We ran DFT-PBEsol on Ba₄PbO₅ (I4, tetragonal) (+3% (001) biaxial strain) and found that its calculated direct gap Eg,dir is 2.502 eV.